DFT results

When a neutral missing C atom (v(C)) (next to 6 Ti) in Ti3MoC4 in R-3m, no. 166 (32-atom cell) is calculated with r2SCAN, the average outward displacement of the defect's nearest neighbors is 0.082 Å and the largest displacement of a host atom is 0.099 Å.
We ran PBEsol on a neutral missing C atom (Va(C)) in LaV2Si2C in P4/mmm, no. 123 (24-atom cell) and found that its average outward displacement of the defect's nearest neighbors is 0.081 Å and its largest displacement of a host atom is 0.081 Å.
When Ta6S11Br in P31m, no. 157 (close pair) is calculated with MACE-MPA-0 (machine-learned potential) (remark: doubtful: it includes the strain energy of another functional's geometry), the binding energy Eb of the defect pair (negative for attraction) is 0.127 eV.
When Mg2CoSn in P63/mmc is calculated with HSE06, the DOS near EF (about ±0.2 eV) is 0.384 states/eV per atom.